compound, space group, system, theory, result
SnSe2, R-3m, "sheet, 1 layer", r²SCAN+D3(BJ), energy of cleavage 0.27 J/m^2
W2MoSeS3Te2, Cm, -, PET-OMAD-S+D3(BJ) (machine-learned potential), atomic volume 18.9 Å³ per atom
CdZn2STe2, P3m1, -, mBEEF, computed bandgap energy 1.25 eV
VTe2H, R3m, "ultrathin sheet, 3 layers thick", rVV10, hole effective mass (harmonic mean over directions) 0.356 m₀